Compound & Symmetry & Case & Functional & Remark & Result \\
\hline
CoGa2Se4 & I-4 & - & r²SCAN & - & average self-force constant of Co 129 N/m; average self-force constant of Ga 152 N/m; average self-force constant of Se 133 N/m \\
tetragonal ordered CdSe0.5S0.5 & P-4m2 & - & r²SCAN+rVV10 & - & mass-specific isochoric heat capacity at 298 K 0.281 J/(g K) \\
δ-WN & - & W 4f level, reference: tungsten, in space group 229 & r²SCAN & - & EB referred to the Fermi level 32.64 eV; core-electron binding energy shift (ΔCEBE) 1.24 eV; initial-state core-level shift 1.63 eV; final-state contribution to the core-level shift -0.39 eV \\
orthorhombic NiMgGe & Pnma & - & r²SCAN & without LO-TO splitting & top zone-centre optical mode 285 cm-1 \\